Calculated properties

## amorphous In-Ga oxide (In:Ga = 1:1), Ga atom (bonded to 5 O at 1.84 to 2.14 Å), defect-free, quenched sample 4
DFT-r2SCAN results
remark: such values missed their lab check; a learned potential made the glass
quadrupole coupling C_Q of ⁷¹Ga: -12.9 MHz
field-gradient asymmetry η: 0.26

## amorphous In-Ga-Zn oxide (In:Ga:Zn = 3:1:2), Ga atom (bonded to 4 O; 3.09 Å from the defect) at interstitial H (charge -1; as a hydroxyl; nearest metals In at 2.6 Å, In at 2.6 Å, Ga at 2.7 Å, Zn at 2.8 Å and In at 3.1 Å)
HSE06 on r2SCAN geometries results
remark: such values missed their lab check; a learned potential made the glass; it may ionize in a larger cell; metals trap two of the electrons, and in HSE06 such forms are almost never as stable as charge +1
quadrupole coupling C_Q of ⁷¹Ga: -17.8 MHz

## amorphous In-Ga-Zn-O (In:Ga:Zn = 1:4:1), Ga atom (neighbours O at 1.79, 1.89, 1.95, 2.04 and 2.18 Å; nearest metal Ga at 2.96 Å; 2.4 Å from the defect) at interstitial H (charge +1; as a hydroxyl; nearest metals Ga at 2.4 Å, Ga at 2.5 Å, Ga at 2.6 Å, Ga at 2.6 Å and In at 2.7 Å)
HSE06 on r2SCAN geometries results
remark: such values missed their lab check; a learned potential made the glass
quadrupole coupling C_Q of ⁷¹Ga: -23.6 MHz
field-gradient asymmetry η: 0.73

## non-crystalline Ga2O3, Ga atom (bonded to 4 O; 2.35 Å from the defect) at interstitial H (charge +1; as a hydroxyl; nearest metals Ga at 2.4 Å, Ga at 2.5 Å, Ga at 2.5 Å, Ga at 2.7 Å and Ga at 2.8 Å)
DFT-r2SCAN results
remark: such values missed their lab check; a learned potential made the glass
quadrupole coupling C_Q of ⁷¹Ga: -17.6 MHz
field-gradient asymmetry η: 0.35

## amorphous In-Ga-Zn-O (In:Ga:Zn = 1:2:1), Ga atom (bonded to 4 O; 3.54 Å from the defect) at an O vacancy (charge 0; the missing O was bonded to 1 In and 2 Ga; nearest metals In at 1.6 Å, Ga at 1.7 Å, Ga at 2.1 Å, Ga at 3.5 Å and Ga at 3.7 Å)
LAK on r2SCAN geometries results
remark: such values missed their lab check; a learned potential made the glass
quadrupole coupling C_Q of ⁷¹Ga: 16.0 MHz

## amorphous ternary oxide containing indium and gallium in a mole ratio of 2 to 1, Ga atom (bonded to 4 O at 1.81 to 1.92 Å), defect-free, quenched sample 1
LAK on r2SCAN geometries results
remark: such values missed their lab check; a learned potential made the glass
quadrupole coupling C_Q of ⁷¹Ga: -24.0 MHz

## amorphous InGaZnO4 cooled from the melt at 3 K/ps, Ga atom (bonded to 4 O; 3.23 Å from the defect) at interstitial H (charge +1; as a hydroxyl; nearest metals Zn at 2.6 Å, Ga at 2.6 Å, Zn at 2.7 Å, In at 2.8 Å and In at 3.2 Å)
DFT-r2SCAN results
remark: such values missed their lab check; a learned potential made the glass; includes a lasting rearrangement of the glass
quadrupole coupling C_Q of ⁷¹Ga: 20.5 MHz
field-gradient asymmetry η: 0.31

## amorphous In-Ga-Zn-O (In:Ga:Zn = 1:3:2), Ga atom (with a share of the trapped electrons; neighbours O at 1.85, 1.89 and 1.99 Å; nearest metal Ga at 2.53 Å; 1.61 Å from the defect) at an O vacancy (charge 0; the missing O was bonded to 3 Ga; nearest metals Ga at 1.4 Å, Ga at 1.6 Å, Ga at 3.3 Å, Zn at 3.3 Å and Zn at 3.3 Å)
LAK on r2SCAN geometries results
remark: such values missed their lab check; a learned potential made the glass
quadrupole coupling C_Q of ⁷¹Ga: 29.7 MHz
field-gradient asymmetry η: 0.11

## amorphous ternary oxide containing gallium and zinc in a mole ratio of 2 to 1, Ga atom (bonded to 4 O; 2.84 Å from the defect) at interstitial H (charge +1; as a hydroxyl; nearest metals Ga at 2.4 Å, Zn at 2.5 Å, Ga at 2.7 Å, Ga at 2.8 Å and Zn at 2.8 Å)
DFT-r2SCAN results
remark: such values missed their lab check; a learned potential made the glass
quadrupole coupling C_Q of ⁷¹Ga: -21.7 MHz
field-gradient asymmetry η: 0.56

## amorphous In-Ga-Zn oxide (In:Ga:Zn = 2:1:3), Ga atom (bonded to 4 O; 3.52 Å from the defect) at an O vacancy holding two H (charge +2; as one H on metal and a hydroxyl; the missing O was bonded to 1 In and 2 Zn; nearest metals Zn at 1.9 Å, In at 2.2 Å, Zn at 2.4 Å, In at 3.1 Å and Zn at 3.6 Å)
DFT-r2SCAN results
remark: such values missed their lab check; a learned potential made the glass
quadrupole coupling C_Q of ⁷¹Ga: 12.6 MHz
field-gradient asymmetry η: 0.64

## amorphous In-Ga-Zn oxide (In:Ga:Zn = 3:2:1), Ga atom (bonded to 4 O; 3.37 Å from the defect) at an O vacancy (charge +2; the missing O was bonded to 2 In and 1 Zn; nearest metals In at 2.3 Å, In at 2.6 Å, Zn at 2.8 Å, Ga at 2.9 Å and Ga at 3.4 Å)
DFT-r2SCAN results
remark: such values missed their lab check; a learned potential made the glass; the sign means little, as η is near 1
quadrupole coupling C_Q of ⁷¹Ga: 8.3 MHz
field-gradient asymmetry η: 0.91

## amorphous In-Ga-Zn oxide (In:Ga:Zn = 2:1:2), Ga atom (bonded to 4 O; 3.50 Å from the defect) at an O vacancy holding one H (charge -1; as H on metal; the missing O was bonded to 2 In, 1 Ga and 1 Zn; nearest metals Zn at 1.9 Å, In at 2.0 Å, In at 2.5 Å, Ga at 2.6 Å and Zn at 3.2 Å)
HSE06 on r2SCAN geometries results
remark: such values missed their lab check; a learned potential made the glass; metals trap two of the electrons, and in HSE06 such forms are almost never as stable as charge +1
quadrupole coupling C_Q of ⁷¹Ga: 9.6 MHz

## amorphous In-Ga-Zn oxide (In:Ga:Zn = 4:2:3), Ga atom (bonded to 4 O; 2.49 Å from the defect) at interstitial H (charge -1; as H on metal; nearest metals Zn at 1.6 Å, Zn at 2.0 Å, Ga at 2.5 Å, In at 3.2 Å and In at 3.2 Å)
DFT-r2SCAN results
remark: such values missed their lab check; a learned potential made the glass; usually not the lowest form at this charge
quadrupole coupling C_Q of ⁷¹Ga: -17.8 MHz
field-gradient asymmetry η: 0.86

## amorphous In-Ga-Zn oxide (In:Ga:Zn = 10:1:1), Ga atom (bonded to 4 O; 3.92 Å from the defect) at an O vacancy (charge +2; the missing O was bonded to 3 In; nearest metals In at 2.3 Å, In at 2.5 Å, In at 3.0 Å, In at 3.2 Å and In at 3.5 Å)
LAK on r2SCAN geometries results
remark: such values missed their lab check; a learned potential made the glass; the sign means little, as η is near 1
quadrupole coupling C_Q of ⁷¹Ga: -11.2 MHz

## amorphous In-Ga-Zn-O (In:Ga:Zn = 2:2:1), Ga atom (bonded to 4 O; 3.87 Å from the defect) at interstitial H (charge -1; as H on metal; nearest metals Ga at 1.6 Å, Ga at 2.4 Å, Zn at 2.5 Å, Zn at 3.0 Å and In at 3.5 Å)
LAK on r2SCAN geometries results
remark: such values missed their lab check; a learned potential made the glass; usually not the lowest form at this charge; includes a lasting rearrangement of the glass
quadrupole coupling C_Q of ⁷¹Ga: -26.2 MHz

## amorphous ternary oxide containing gallium and zinc in a mole ratio of 5 to 1, Ga atom (bonded to 5 O at 1.85 to 2.05 Å), defect-free, quenched sample 1
LAK on r2SCAN geometries results
remark: such values missed their lab check; a learned potential made the glass
quadrupole coupling C_Q of ⁷¹Ga: -9.9 MHz

## amorphous ternary oxide containing indium and gallium in a mole ratio of 1 to 2, Ga atom (bonded to 4 O; 3.09 Å from the defect) at interstitial H (charge -1; as H on metal; nearest metals In at 1.8 Å, Ga at 2.1 Å, Ga at 3.1 Å, Ga at 3.4 Å and Ga at 3.7 Å)
LAK on r2SCAN geometries results
remark: such values missed their lab check; a learned potential made the glass; usually not the lowest form at this charge
quadrupole coupling C_Q of ⁷¹Ga: -21.8 MHz

## amorphous In-Ga-Zn oxide (In:Ga:Zn = 2:1:1), Ga atom (bonded to 4 O; 3.49 Å from the defect) at an O vacancy holding two H (charge 0; as two H on metals; the missing O was bonded to 4 In; nearest metals In at 1.9 Å, In at 2.4 Å, In at 2.6 Å, In at 3.5 Å and In at 3.6 Å)
HSE06 on r2SCAN geometries results
remark: such values missed their lab check; a learned potential made the glass; includes a lasting rearrangement of the glass
quadrupole coupling C_Q of ⁷¹Ga: -13.1 MHz

## amorphous In-Ga-Zn-O (In:Ga:Zn = 3:1:1), Ga atom (bonded to 4 O; to 5 O without the defect; 3.86 Å from the defect) at interstitial H (charge +1; as a hydroxyl; nearest metals Ga at 2.6 Å, In at 2.6 Å, In at 2.6 Å, In at 3.0 Å and Zn at 3.2 Å)
LAK on r2SCAN geometries results
remark: such values missed their lab check; a learned potential made the glass
quadrupole coupling C_Q of ⁷¹Ga: 8.2 MHz

## amorphous In-Ga-Zn-O (In:Ga:Zn = 5:1:6), Ga atom (bonded to 5 O at 1.89 to 1.99 Å), defect-free, quenched sample 3
LAK on r2SCAN geometries results
remark: such values missed their lab check; a learned potential made the glass; the sign means little, as η is near 1
quadrupole coupling C_Q of ⁷¹Ga: -12.7 MHz

## amorphous ternary oxide containing indium and gallium in a mole ratio of 3 to 1, Ga atom (bonded to 4 O; 3.54 Å from the defect) at an O vacancy (charge 0; the missing O was bonded to 3 In and 1 Ga; nearest metals In at 1.9 Å, In at 2.2 Å, In at 2.5 Å, Ga at 3.1 Å and Ga at 3.5 Å)
DFT-r2SCAN results
remark: such values missed their lab check; a learned potential made the glass; it may ionize in a larger cell; includes a lasting rearrangement of the glass
quadrupole coupling C_Q of ⁷¹Ga: 17.0 MHz
field-gradient asymmetry η: 0.44

## amorphous ternary oxide containing indium and gallium in a mole ratio of 1 to 5, Ga atom (bonded to 4 O; 3.48 Å from the defect) at an O vacancy holding one H (charge -1; as H on metal; the missing O was bonded to 1 In and 2 Ga; nearest metals Ga at 1.9 Å, In at 2.0 Å, Ga at 2.4 Å, Ga at 3.4 Å and Ga at 3.6 Å)
DFT-r2SCAN results
remark: such values missed their lab check; a learned potential made the glass; metals trap two of the electrons, and in HSE06 such forms are almost never as stable as charge +1
quadrupole coupling C_Q of ⁷¹Ga: -21.9 MHz
field-gradient asymmetry η: 0.78

## amorphous In-Ga-Zn-O (In:Ga:Zn = 4:1:1), Ga atom (bonded to 4 O; 2.81 Å from the defect) at an O vacancy holding two H (charge 0; as two H on metals; the missing O was bonded to 3 In and 1 Ga; nearest metals In at 2.2 Å, In at 2.2 Å, In at 2.2 Å, Ga at 2.3 Å and In at 3.1 Å)
HSE06 on r2SCAN geometries results
remark: such values missed their lab check; a learned potential made the glass
quadrupole coupling C_Q of ⁷¹Ga: 13.1 MHz

## amorphous In-Ga-Zn-O (In:Ga:Zn = 1:1:4), Ga atom (bonded to 4 O; 2.44 Å from the defect) at interstitial H (charge -1; as a hydroxyl; nearest metals Ga at 2.4 Å, Zn at 2.5 Å, Zn at 2.6 Å, Ga at 2.8 Å and Ga at 3.0 Å)
HSE06 on r2SCAN geometries results
remark: such values missed their lab check; a learned potential made the glass; it may ionize in a larger cell; metals trap two of the electrons, and in HSE06 such forms are almost never as stable as charge +1; the sign means little, as η is near 1
quadrupole coupling C_Q of ⁷¹Ga: 25.3 MHz